Simulation summary

In3PAsSb in Imm2 by PET-MAD-S 1.6 (machine-learned potential) => formation energy from the elements -0.30 eV per atom
tin platinum sulfide SnPtS4 in P-3m1, trigonal by SevenNet-0 (machine-learned potential) (remark: doubtful: it includes the strain energy of another functional's geometry) => formation energy from the elements -0.33 eV per atom
anatase HfO2 by WC => formation energy from the elements -3.52 eV per atom; vs lab value: HfO2 (phase not stated): formation enthalpy = -1113.7 kJ/mol
HfTiI8 in P2 by PET-OMAD-S+D3(BJ) (machine-learned potential) => formation energy from the elements -1.18 eV per atom
ordered SiS0.5Se1.5 in C2, monoclinic by GGA-PBEsol => formation energy from the elements -0.47 eV per atom
ruthenium selenide RuSe2 in P-3m1, trigonal by PBE+D3(BJ) => formation energy from the elements -0.16 eV per atom; vs lab value: RuSe2 (Pa-3): formation enthalpy = -175.3 kJ/mol (298 K)
NbS3SeSn in P3m1, trigonal by DFT-LDA => formation energy from the elements -0.86 eV per atom
Li5Ag3MnO6 in Cc by PBE+U => formation energy from the elements -1.52 eV per atom
MoReS3Te in P3m1, trigonal by DFT-LDA (remark: doubtful: it includes the strain energy of another functional's geometry) => formation energy from the elements -0.61 eV per atom
As3La3PbS in P-6m2, hexagonal by GGA-PBEsol => formation energy from the elements -0.99 eV per atom
Sr2ZrNbO6 in P4/mmm by SevenNet-l3i5 (machine-learned potential) => formation energy from the elements -2.95 eV per atom
platinum palladium silicide PtPdSi2 in P2_1, monoclinic by r2SCAN meta-GGA => formation energy from the elements -0.61 eV per atom
BN2Sc in R3, rhombohedral by GGA-PBEsol => formation energy from the elements -1.14 eV per atom
Br6Cs2GePb in P4/mmm, tetragonal by GGA-PBE => formation energy from the elements -1.29 eV per atom
Mg2SSe6Sn, 2D slab by GGA-PBE => formation energy from the elements -0.47 eV per atom
ordered HfSe1.25Te0.75 in Cm, monoclinic, Cm order with 54% unlike pairs by PBE+D3(BJ) => formation energy from the elements -1.13 eV per atom